At the r2SCAN level, cubic BaTiO$_3$ (barium titanate) in Pm$\bar{3}$m, no. 221 (at p = 12 GPa) shows a ν$_H$ of 0.248, a polycrystalline longitudinal elastic wave velocity v$_l$ of 8.077 km/s, a transverse sound velocity v$_t$ of the polycrystalline aggregate of 4.677 km/s and an elastic-constant Debye temperature T$_D$ of 674.0 K. In the lab, BaTiO3 (P4mm) at ambient pressure shows a Poisson's ratio of 0.3 (ceramic, approximate value), a longitudinal speed of sound of 5470 m/s (298 K, poled ceramic, along poling axis, constant D (piezoelectrically stiffened)) and a transverse speed of sound of 3.16 km/s (ceramic, poled, 90° cut to poling axis).

At the PBEsol level, cubic Li$_7$Rh in Fm$\bar{3}$m, no. 225 shows a ν$_H$ of 0.330, a polycrystalline longitudinal elastic wave velocity v$_l$ of 4.598 km/s, a transverse sound velocity v$_t$ of the polycrystalline aggregate of 2.316 km/s and an elastic-constant Debye temperature T$_D$ of 312.3 K.

At the HSE06 level, trigonal NaKFrP in P$\bar{3}$m1, no. 164 (remark: doubtful: two programs disagree under PBEsol) shows a ν$_H$ of 0.211.

At the r2SCAN level, cubic NbRb$_2$Br$_6$ in Fm$\bar{3}$m, no. 225 shows a ν$_H$ of 0.281, a polycrystalline longitudinal elastic wave velocity v$_l$ of 2.403 km/s, a transverse sound velocity v$_t$ of the polycrystalline aggregate of 1.326 km/s and an elastic-constant Debye temperature T$_D$ of 137.0 K.